Simulation summary

PBE+D2 gives LiH (space group Fm$\bar{3}$m, cubic) (-3.6% (111) biaxial strain) an energy relative to the unstrained cell of 9.266 meV/atom and a mean in-plane stress, positive in tension of -6.189 GPa.
DFT (PBEsol) predicts that InAl$_2$BP$_4$ (space group P3m1, trigonal) (-0.75% uniaxial strain parallel to [0001]) has an energy relative to the unstrained cell of 0.674 meV/atom and a uniaxial stress, positive in tension of -1.444 GPa.
rigid-ion Morse (force field) predicts that SrCaTi2O6 (space group I-42m) (-1.6% biaxial strain in the (001) plane) has an energy relative to the unstrained cell of 4.952 meV/atom and a mean in-plane stress, positive in tension of -4.286 GPa.
DFT (PBEsol) predicts that AlAs (-3% (001) biaxial strain) has an energy relative to the unstrained cell of 14.91 meV/atom and a mean in-plane stress, positive in tension of -3.578 GPa.
DFT (PBEsol) gives spinel CdIn$_2$O$_4$ (space group Fd$\bar{3}$m, cubic) (ε$_{biax}$ = +1.5% in the (001) plane, all other strains zero) an energy relative to the unstrained cell of 4.465 meV/atom and a mean in-plane stress, positive in tension of 4.242 GPa.
PET-OMAD-S (machine-learned potential) predicts that Si7C3 (space group R3m) (-0.75% biaxial strain in the (0001) plane) has an energy relative to the unstrained cell of 0.691 meV/atom and a mean in-plane stress, positive in tension of -1.050 GPa.
DFT (PBE) predicts that Sr$_3$AlNbO$_7$ (space group I4mm, tetragonal) (+0.5% (001) biaxial strain) (remark: doubtful: it includes the strain energy of another functional's geometry) has an energy relative to the unstrained cell of -1.624 meV/atom.
DFT (PBEsol) predicts that Na$_2$AgI$_3$ (space group P$\bar{3}$m1, trigonal) (-0.8% (0001) biaxial strain) has an energy relative to the unstrained cell of 0.526 meV/atom and a mean in-plane stress, positive in tension of -0.292 GPa.
PET-MAD-S 1.6 (machine-learned potential) gives CdZnS$_2$ (space group P3m1, trigonal) (+4.5% (0001) biaxial strain) an energy relative to the unstrained cell of 29.47 meV/atom and a mean in-plane stress, positive in tension of 4.502 GPa.
DFT (PBE) predicts that In$_3$AlP$_4$ (space group P$\bar{4}$3m, cubic) (+2.4% (001) biaxial strain) (remark: doubtful: it includes the strain energy of another functional's geometry) has an energy relative to the unstrained cell of 2.734 meV/atom.
GFN1-xTB (tight binding) gives Si$_3$Ge$_2$Sn (space group P3m1, trigonal) (+0.75% uniaxial strain parallel to [1$\bar{1}$00]) an energy relative to the unstrained cell of 0.287 meV/atom and a uniaxial stress, positive in tension of 0.570 GPa.
DFT (PBEsol) predicts that BaSrHfSnO$_6$ (space group P4$_2$/mmc, tetragonal) (-4.5% (001) biaxial strain) has an energy relative to the unstrained cell of 77.05 meV/atom and a mean in-plane stress, positive in tension of -21.51 GPa.
PET-MAD-S 1.6+D3(BJ) (machine-learned potential) gives cubic BaZrO3 (space group Pm-3m) (+3% biaxial strain in the (001) plane, other dimensions held) an energy relative to the unstrained cell of 29.37 meV/atom and a mean in-plane stress, positive in tension of 9.842 GPa.
rigid-ion Morse (force field) predicts that MgZn$_3$O$_4$ (space group I$\bar{4}$2m, tetragonal) (ε$_{biax}$ = +3% in the (001) plane, all other strains zero) has an energy relative to the unstrained cell of 17.99 meV/atom and a mean in-plane stress, positive in tension of 7.592 GPa.
SevenNet-l3i5 (machine-learned potential) predicts that LaIr$_2$ (space group Fd$\bar{3}$m, cubic) (-1.2% uniaxial strain parallel to [110]) has an energy relative to the unstrained cell of 1.273 meV/atom and a uniaxial stress, positive in tension of -1.768 GPa.
DFT-LDA predicts that Ba2ZrTiO6 (space group P4mm) (+2% uniaxial strain along [100]) has an energy relative to the unstrained cell of 4.326 meV/atom and a uniaxial stress, positive in tension of 5.218 GPa.
CHGNet 0.3.0 (machine-learned potential) gives K$_4$ZnP$_2$ (space group R$\bar{3}$m, rhombohedral) (+1% (0001) biaxial strain) an energy relative to the unstrained cell of 0.565 meV/atom and a mean in-plane stress, positive in tension of 0.267 GPa.
DFT (PBE) predicts that Ge2Si3 (space group R3m) (+2.4% biaxial strain in the (0001) plane, other dimensions held) has an energy relative to the unstrained cell of 14.74 meV/atom and a mean in-plane stress, positive in tension of 4.274 GPa.
PET-OMat-S (machine-learned potential) gives HfW2TiO8 (space group P2/m) (+2.4% biaxial strain in the (001) plane) (remark: doubtful: it relaxed to a cell whose proportions differ from the given one's by over 8%) an energy relative to the unstrained cell of 11.02 meV/atom and a mean in-plane stress, positive in tension of 6.144 GPa.
MACE-MPA-0 (machine-learned potential) predicts that NiAs-type NiTe (space group P6$_3$/mmc, hexagonal) (+1% (0001) biaxial strain) has an energy relative to the unstrained cell of 1.957 meV/atom and a mean in-plane stress, positive in tension of 1.666 GPa.
GFN1-xTB (tight binding) predicts that InAlPAs (space group P3m1) (+1% biaxial strain in the (0001) plane) has an energy relative to the unstrained cell of 1.769 meV/atom and a mean in-plane stress, positive in tension of 1.245 GPa.
DFT (PBEsol) predicts that Cd$_4$ZnSeS$_4$ (space group Cm, monoclinic) (+1.2% uniaxial strain parallel to [010]) has an energy relative to the unstrained cell of 0.522 meV/atom and a uniaxial stress, positive in tension of 0.646 GPa.
DFT (PBE) predicts that Na2BiSbO6 (space group R3) (-1% biaxial strain in the (0001) plane) has an energy relative to the unstrained cell of 2.308 meV/atom and a mean in-plane stress, positive in tension of -2.363 GPa.
PET-MAD-S 1.6 (machine-learned potential) predicts that LaPt2Si2 (space group P4/nmm) (+1.2% shear strain between [001] and [110]) has an energy relative to the unstrained cell of 0.530 meV/atom and a shear stress of 0.756 GPa.
MACE-MPA-0 (machine-learned potential) predicts that Co$_4$GeSi$_3$ (space group R3, rhombohedral) (-2.4% (10$\bar{1}$0) biaxial strain) has an energy relative to the unstrained cell of 18.45 meV/atom and a mean in-plane stress, positive in tension of -11.43 GPa.
PET-OMAD-S (machine-learned potential) predicts that SiGe (space group P3m1, trigonal) (+3.6% (0001) biaxial strain) has an energy relative to the unstrained cell of 27.52 meV/atom and a mean in-plane stress, positive in tension of 5.473 GPa.
PET-OMAD-S+D3(BJ) (machine-learned potential) gives Ge3Si3N8 (space group Pm) (-2% uniaxial strain along [001]) an energy relative to the unstrained cell of 3.113 meV/atom and a uniaxial stress, positive in tension of -4.386 GPa.
SevenNet-0 (machine-learned potential) gives MnTi2SnO6 (space group R3) (+1.5% biaxial strain in the (0001) plane, other dimensions held) an energy relative to the unstrained cell of 5.679 meV/atom and a mean in-plane stress, positive in tension of 4.835 GPa.
DFT (PBE) gives ZnHgS2 (space group P-4m2) (+1.5% uniaxial strain along [100], other dimensions held) an energy relative to the unstrained cell of 1.479 meV/atom and a uniaxial stress, positive in tension of 1.270 GPa.
PET-MAD-S 1.6 (machine-learned potential) gives Ga$_2$BAs$_3$ (space group P3m1, trigonal) (+3.6% (10$\bar{1}$0) biaxial strain) an energy relative to the unstrained cell of 27.50 meV/atom and a mean in-plane stress, positive in tension of 5.824 GPa.
r2SCAN meta-GGA predicts that Ba$_2$ScNbO$_6$ (space group P4/mmm, tetragonal) (+1% uniaxial strain parallel to [110]) has an energy relative to the unstrained cell of 0.998 meV/atom and a uniaxial stress, positive in tension of 2.535 GPa.
MACE-MPA-0 (machine-learned potential) predicts that K2ClBr (space group R-3m) (+1% biaxial strain in the (0001) plane, other dimensions held) has an energy relative to the unstrained cell of 0.845 meV/atom and a mean in-plane stress, positive in tension of 0.378 GPa.